Computed values

At the r2SCAN meta-GGA level, CoNi in Fd3̄m shows a ΔEf of 0.02 eV per atom.
According to HSE06 with spin-orbit coupling, Bi₄Hg₃Sb₂ in P1̄ has a calculated energy gap of 0.00 eV.
At the r2SCAN meta-GGA level, PbSnSe2 in R-3m shows a calculated energy gap of 0.10 eV.
According to r2SCAN meta-GGA, the (100) L10 CrPt surface in P4/mmm has a work function of 4.36 eV.
According to HSE06 hybrid DFT, Mg₂O₃Zn in Immm has a calculated energy gap of 4.76 eV.
According to evGW0, CsO₃P in P2₁/c has a calculated energy gap of 9.22 eV.
According to r2SCAN meta-GGA, C₄Ta₃Y in Cmmm has a ρ_calc of 11.74 g/cm³, a ΔE vs. competing phases of 35 meV atom⁻¹, a cohesive energy of the solid of 7.92 eV per atom and a N(EF) of 0.27 per eV per atom.
According to HSE06 hybrid DFT, ordered Mg₀.₅Zn₀.₅SiP₂ in I4̄ has a volume per atom of 20.0 A^3/atom.